DFT results

An H atom (neighbours Ga at 1.61 Å (which has 4 O); nearest O at 2.49 and 2.54 Å) at an O vacancy holding two H (charge +2; as one H on metal and a hydroxyl; the missing O was bonded to 3 Ga; nearest metals Ga at 1.6 Å, Ga at 2.1 Å, Ga at 2.7 Å, Ga at 2.9 Å and In at 3.4 Å) in amorphous InGaZnO4 (cooled at 3 K/ps) was studied in r2SCAN (remark: such values missed their lab check, which had only other elements; a learned potential made the glass; includes a lasting rearrangement of the glass), where its ²H quadrupole coupling C_Q (eQV_zz/h) equals 0.057 MHz and its EFG tensor asymmetry equals 0.24.